Calculated properties

* rhombohedral Mg3Au4 [R-3]: DFT-r2SCAN interband contribution to ε2 at 0.5 eV 128, interband contribution to ε2 at 0.75 eV 60, interband contribution to ε2 at 1 eV 35, interband contribution to ε2 at 1.25 eV 30, interband contribution to ε2 at 1.5 eV 27, interband contribution to ε2 at 2 eV 14
* orthorhombic Au5Al [Cmmm]: DFT-r2SCAN interband contribution to ε2 at 0.5 eV 64, interband contribution to ε2 at 0.75 eV 56, interband contribution to ε2 at 1 eV 32, interband contribution to ε2 at 1.25 eV 13, interband contribution to ε2 at 1.5 eV 7.7, interband contribution to ε2 at 2 eV 8.2
* tetragonal Fe2Pd3Ag [P4/mmm]: DFT-r2SCAN interband contribution to ε2 at 0.5 eV 35, interband contribution to ε2 at 0.75 eV 29, interband contribution to ε2 at 1 eV 26, interband contribution to ε2 at 1.25 eV 21, interband contribution to ε2 at 1.5 eV 20, interband contribution to ε2 at 2 eV 21
* cubic SrBe13 [Fm-3c]: DFT-r2SCAN interband contribution to ε2 at 3 eV 11, interband contribution to ε2 at 5 eV 10
* orthorhombic Nb3Mn [Immm]: DFT-r2SCAN interband contribution to ε2 at 3 eV 17, interband contribution to ε2 at 5 eV 14
* trigonal ordered Sr0.5Ca0.5AuAs [P-3m1]: DFT-r2SCAN interband contribution to ε2 at 3 eV 15, interband contribution to ε2 at 5 eV 6.2
* tetragonal ordered CaPt2In0.5Ga1.5 [P-4m2]: DFT-r2SCAN interband contribution to ε2 at 0.5 eV 96, interband contribution to ε2 at 0.75 eV 59, interband contribution to ε2 at 1 eV 43, interband contribution to ε2 at 1.25 eV 31, interband contribution to ε2 at 1.5 eV 23, interband contribution to ε2 at 2 eV 17
* Mg4IrAu3 [P4/mmm]: DFT-r2SCAN interband contribution to ε2 at 0.5 eV 75, interband contribution to ε2 at 0.75 eV 51, interband contribution to ε2 at 1 eV 51, interband contribution to ε2 at 1.25 eV 45, interband contribution to ε2 at 1.5 eV 32, interband contribution to ε2 at 2 eV 15
* tetragonal CaScAu2 [P4/mmm]: DFT-r2SCAN interband contribution to ε2 at 3 eV 8.6, interband contribution to ε2 at 5 eV 5.3
* tetragonal TiPd4In3 [P4/mmm]: DFT-r2SCAN interband contribution to ε2 at 3 eV 12, interband contribution to ε2 at 5 eV 8.8
* orthorhombic Zr3CN2 [Immm]: DFT-r2SCAN interband contribution to ε2 at 3 eV 2.5, interband contribution to ε2 at 5 eV 8.9
* monoclinic Mg6In5Sb [P2/m]: DFT-r2SCAN interband contribution to ε2 at 0.5 eV 146, interband contribution to ε2 at 0.75 eV 62, interband contribution to ε2 at 1 eV 38, interband contribution to ε2 at 1.25 eV 28, interband contribution to ε2 at 1.5 eV 21, interband contribution to ε2 at 2 eV 23